| compound | symmetry | system | method | remark | result |
|---|---|---|---|---|---|
| columbite-type tin dioxide | - | Ru_Sn defect, 1 in 8 | mBEEF | - | net spin moment of the cell 2 μB |
| magnesium yttrium chromium sulfide Mg2Y3CrS8 | R-3m, #166 | Br_S defect (next to 1 Mg and 3 Y), 1 in 16 | PBEsol | - | net spin moment of the cell 7 μB; largest spin moment on one atom 3.150 μB |
| Ca3C3Cl2 | Cmcm | Sc substituting for Ca (8-fold site), 1 in 12 | WC | - | net spin moment of the cell 1 μB; largest spin moment on one atom 0.436 μB |
| indium gallium phosphide In5Ga2P7 | R3m, #160 | Ge_Ga defect (site 2 of 2), 1 in 6 | r2SCAN+D3(BJ) | doubtful: the moment doesn't fit the electron count, so bands are partly filled on this k-mesh | net spin moment of the cell 0.750 μB; largest spin moment on one atom 0.101 μB |
| orthorhombic perovskite strontium hafnate | Pnma, #62 | Mn_Hf defect, 1 in 8 | PBEsol | - | net spin moment of the cell 3 μB; largest spin moment on one atom 2.526 μB |
| HgZn2S2Se | R3m, #160 | P_S defect (next to 4 Zn), 1 in 8 | r2SCAN | doubtful: the moment doesn't fit the electron count, so bands are partly filled on this k-mesh | net spin moment of the cell 0.555 μB; largest spin moment on one atom 0.088 μB |
| Ca3SiO | Imma, #74 | Ir_Ca defect (10-fold site), 1 in 18 | r2SCAN+rVV10 | - | net spin moment of the cell 1.03 μB; largest spin moment on one atom 0.378 μB |
| InAl5As3Sb3 | P3m1, #156 | Pb_In defect, 1 in 4 | PBEsol | doubtful: the moment doesn't fit the electron count, so bands are partly filled on this k-mesh | net spin moment of the cell 0.556 μB; largest spin moment on one atom 0.064 μB |
| yttrium copper oxide YCuO3 | Pnma, #62 | neutral O_i defect, 40-atom cell | SOGGA | doubtful | net spin moment of the cell 0.132 μB; largest spin moment on one atom 0.191 μB |
| PtNiF2 | R-3m | neutral F interstitial, 36-atom cell | HSE06 | - | net spin moment of the cell 21 μB; largest spin moment on one atom 1.758 μB |
| yttrium iodide Y2I3 | C2/m, #12 | neutral v_I defect (site 3 of 3), 30-atom cell | LDA | - | net spin moment of the cell 0.999 μB; largest spin moment on one atom 0.184 μB |
| potassium germanium chloride (KGeCl3) | P21/m, #11 | Ga_Ge defect, 1 in 6 | PBEsol | - | net spin moment of the cell 1 μB; largest spin moment on one atom 0.257 μB |